First-principles data

When TaNiSe<sub>2</sub> (P2<sub>1</sub>/c, monoclinic) is calculated with r2SCAN+rVV10, the zz component of the Ni electric-field-gradient tensor in its principal axis system is 2.73 ×10²¹ V/m², the η<sub>Q</sub>(Ni) is 0.80, the magnitude of the Ni quadrupole coupling constant is 10.7 MHz, the highest zero-field quadrupole resonance frequency of the Ni nuclei is 5.89 MHz, the zz component of the Ta electric-field-gradient tensor in its principal axis system is 22.0 ×10²¹ V/m² and the η<sub>Q</sub>(Ta) is 0.43.
When RbSr3Cu4Cl12 (R32) is calculated with r2SCAN+U+rVV10, the zz component of the Rb electric-field-gradient tensor in its principal axis system is -0.20 ×10²¹ V/m², the η<sub>Q</sub>(Rb) is 0.00, the magnitude of the Rb quadrupole coupling constant is 0.655 MHz, the highest zero-field quadrupole resonance frequency of the Rb nuclei is 0.327 MHz, the zz component of the Sr electric-field-gradient tensor in its principal axis system is -1.64 ×10²¹ V/m² and the η<sub>Q</sub>(Sr) is 0.86.
We ran r2SCAN on Ba4Ag3Te (Pm) and found that its zz component of the Te electric-field-gradient tensor in its principal axis system is -2.51 ×10²¹ V/m² and its η<sub>Q</sub>(Te) is 0.19.
We ran r2SCAN on LaMgZr<sub>2</sub> (P4mm, tetragonal) and found that its zz component of the La electric-field-gradient tensor in its principal axis system is -19.5 ×10²¹ V/m², its η<sub>Q</sub>(La) is 0.00, its magnitude of the La quadrupole coupling constant is 97.3 MHz, its highest zero-field quadrupole resonance frequency of the La nuclei is 20.8 MHz, its zz component of the Mg electric-field-gradient tensor in its principal axis system is -0.62 ×10²¹ V/m² and its η<sub>Q</sub>(Mg) is 0.00.
When CsPb<sub>2</sub>PuO<sub>6</sub> (R3, rhombohedral) is calculated with r2SCAN+U, the zz component of the Cs electric-field-gradient tensor in its principal axis system is 11.2 ×10²¹ V/m², the η<sub>Q</sub>(Cs) is 0.00, the magnitude of the Cs quadrupole coupling constant is 0.933 MHz and the highest zero-field quadrupole resonance frequency of the Cs nuclei is 0.200 MHz.
When BiPoI (P3m1, trigonal) is calculated with r2SCAN+rVV10, the zz component of the I electric-field-gradient tensor in its principal axis system is 12.2 ×10²¹ V/m², the η<sub>Q</sub>(I) is 0.00, the magnitude of the I quadrupole coupling constant is 204 MHz and the highest zero-field quadrupole resonance frequency of the I nuclei is 61.1 MHz.
We ran r2SCAN+rVV10 on TlBiP2Se6 (P21/c) and found that its zz component of the Tl electric-field-gradient tensor in its principal axis system is -4.45 ×10²¹ V/m², its η<sub>Q</sub>(Tl) is 0.66, its zz component of the Bi electric-field-gradient tensor in its principal axis system is -5.61 ×10²¹ V/m², its η<sub>Q</sub>(Bi) is 0.57, its magnitude of the Bi quadrupole coupling constant is 57.3 MHz and its highest zero-field quadrupole resonance frequency of the Bi nuclei is 9.29 MHz.
We ran r2SCAN on Sc<sub>6</sub>As<sub>2</sub>P<sub>3</sub>S (C2/m, monoclinic) and found that its zz component of the As electric-field-gradient tensor in its principal axis system is 0.24 ×10²¹ V/m², its η<sub>Q</sub>(As) is 0.63, its magnitude of the As quadrupole coupling constant is 1.83 MHz, its highest zero-field quadrupole resonance frequency of the As nuclei is 0.976 MHz, its zz component of the S electric-field-gradient tensor in its principal axis system is -0.80 ×10²¹ V/m² and its η<sub>Q</sub>(S) is 0.17.